Computed values

formula & symmetry & system & functional & remark & result \\
\hline
zinc blende AlP & - & antimony on the phosphorus site & DD-RSH-CAM & not converged with the cell's size & emission width at 300 K (electron capture at charge +1) 0.33 eV \\
freestanding Hf₀.₅Zr₀.₅O₂ membrane with (111) faces and 5 cation layers, derived from the polar oIII polymorph (Pca2_1) & - & polar axis: c, ordering: alternate Hf and Zr planes, adsorbate loading per face: 1 HCl per 45 Å² & r2SCAN+rVV10 & not checked against measurements & energy of the crystal that it was cut from relative to the bulk monoclinic (P21/c) phase 38.7 meV per cation \\
Zn and Zr co-doped wurtzite AlN (8.33% and 8.33% of cation sites, respectively) & - & (0001) film, εxx = εyy = -1%, single SQS cell (Al₄₀Zn₄Zr₄N₄₈) & DFT-PBEsol & not checked against measurements & static permittivity perpendicular to c (at fixed strain) 9.26; static permittivity along c (at fixed strain) 12.25 \\
CO₂ adsorbed on the fluorinated m-ZrO₂(1̄11) surface with a surface F density of 18.0 nm⁻² & - & non-dissociative adsorption, θ = 0.75 nm⁻² & r2SCAN+rVV10 & not checked against measurements; the surface is metastable, as it has a lower form & adsorption energy (negative if bound) -0.38 eV \\
H-terminated Ge(100)-(2×1) (one H per dimer atom) & - & band of the C-H stretch of CH3 bonded to N (the lower in wavenumber of 2 such; 2 modes per cell) at the reacting site after the step Ge-H* + SiMe3(NMe2) → Ge-NMe2* + SiHMe3, in-plane cell area of 1.3 nm² & r2SCAN+rVV10 & the product may have lower forms & harmonic wavenumber (intensity-weighted mean) 2908 cm-1; anharmonic wavenumber (Morse estimate) 2777 cm-1; harmonic wavenumber with D in place of H 2098 cm-1 \\
clean NiSi(010) (Pnma setting, b the shortest axis) & - & C atom (bonded to H, N and C) of intact adsorbed pyridine, at a coverage of 0.89/nm² & r2SCAN+rVV10 & the thin slab distorts; the surface is metastable, as it has a lower form & bond length C-H 1.09 Å; bond length C-N 1.34 Å; bond length C-C 1.40 Å; height above the adsorbate-free surface's top heavy atom 1.9 Å \\
TiN(111), with a full layer of O in the places of the next N, and H on one O in three, carrying the product of Mo(CO)6 → Mo(CO)5* + CO & - & reaction Mo(CO)5* + H2 → MoH(CO)5* + H* (with that H on an atom that held the fragment), A = 0.93 nm² per cell & RPBE//r2SCAN+rVV10 & not checked against measurements; other bonds change too; the precursor's own reaction is doubtful & reaction energy (from the separated reactants to the adsorbed products) 0.31 eV \\
amorphous Ga-Zn-O with Ga:Zn = 5:1 & - & Ga atom (neighbours O at 1.90, 1.91 and 1.94 Å; H at 1.88 Å; nearest metal Zn at 2.77 Å; 1.88 Å from the defect) with the most spin in its sphere at an O vacancy holding one H (charge 0; as H on metal; the missing O was bonded to 3 Ga; nearest metals Ga at 1.8 Å, Ga at 1.9 Å, Ga at 2.8 Å, Ga at 2.9 Å and Zn at 3.4 Å) & HSE06 on r2SCAN geometries & a learned potential made the glass; the structure isn't a minimum in HSE06; this form is never the stable one in HSE06 & net s spin on the atom (in its PAW sphere) 0.103 electrons; net p spin on the atom (in its PAW sphere) 0.085 electrons; net d spin on the atom (in its PAW sphere) 0.009 electrons \\
zircon-type HfSiO₄ & - & aluminum on the silicon site, lowest-energy structure taken separately for each charge & hybrid DFT (HSE06) & not checked against measurements & relaxation volume (charge -1, Fermi level at the valence band top) 5.1 Å³; relaxation volume (charge -1, Fermi level at the conduction band bottom) 1.2 Å³; slope of the formation energy with tensile biaxial strain in the (001) plane (charge -1, Fermi level at the valence band top) -37 meV/%; slope of the formation energy with tensile strain under uniaxial stress along [100] (charge -1, Fermi level at the valence band top) -17 meV/% \\
amorphous Al₂O₃ surface with OH at an areal density of 7.2 nm⁻² & - & Si atom (in C2H6ClSi; bonded to 2 C and Cl, and to O of the surface) of reacted SiMe2Cl2 (split into C2H6ClSi (on O) and Cl (with no bond to the surface)), at a coverage of 0.90/nm² & HSE06 ΔSCF on r2SCAN+rVV10 geometries & its lab check passed, but had no case like this; one small patch, and a learned potential made the glass; the surface is metastable, as it has a lower form; other products may be lower & core-level Si 2p3/2 binding energy (from the vacuum level of the adsorbate-free surface, calibrated to one measured line) 107.26 eV \\
amorphous InGaZnO_x (In/Ga/Zn molar ratio 3/2/1) & - & In atom (neighbours O at 2.03, 2.05, 2.17, 2.21, 2.32 and 2.47 Å; nearest metal In at 3.07 Å; 4.85 Å from the defect) at an O vacancy holding two H (charge +1; as H2; the missing O was bonded to 2 In, 1 Ga and 1 Zn; nearest metals Ga at 2.0 Å, Zn at 2.6 Å, In at 2.8 Å, In at 3.1 Å and In at 3.6 Å) & HSE06 on r2SCAN geometries & not checked against measurements; a learned potential made the glass; it may ionize in a larger cell; this method's Ga and In couplings were 30 to 70% too small in two measured radicals; the isotropic part lacks core polarization; this form is never the stable one in HSE06 & isotropic ¹¹⁵In hyperfine coupling 184 MHz; principal ¹¹⁵In hyperfine value (smallest in size) 182 MHz; principal ¹¹⁵In hyperfine value (middle in size) 182 MHz; principal ¹¹⁵In hyperfine value (largest in size) 189 MHz \\
gaseous RhCp2 & - & name: bis(cyclopentadienyl)rhodium & ωB97M-V without VV10//ωB97X-D3(BJ) & not checked against measurements & mean static electronic polarizability 20.8 Å³ \\
thermal atomic layer deposition of ruthenium on Ru(0001) from sequential pulses of ruthenocene, O₂ and H₂ & - & doses: 10 Pa for 2 s then 100 Pa for 10 s then 100 Pa for 10 s, with 5 s purges & a mean-field microkinetic model on r2SCAN+rVV10//rev-vdW-DF2 (worse than guessing on published processes) & this model missed its lab check; the model has no sink for the precursor's carbon, so any that stays limits growth; no growth of Ru, with solid C favoured; that may be false, as this functional puts deposition too far uphill & net Ru growth per cycle (200 °C) 0.00 atoms/nm² \\
gas-phase dissociation Zn(SiMe3) → Zn + SiMe3 & - & - & r2SCAN-D4//ωB97X-D3(BJ) & not checked against measurements & bond dissociation energy at 0 K 0.66 eV \\
GeSi3 & P-4m2 & Ba on Ge's site, an ordered alloy & hybrid DFT (HSE06) & a charge may not be stable; a further charge may be stable; this method missed its lab check & lowest stable charge -2 e \\
dication [WO(OH)(H₂O)₄]²⁺ in water & - & distorted octahedral, S = 1/2 & ωB97M-V/SMD//B3LYP-D4 with no outer waters & - & Wiberg bond order from W to oxo 1.92; Wiberg bond order from W to hydroxide 0.88; lowest Wiberg bond order from W to water 0.26; highest Wiberg bond order from W to water 0.45 \\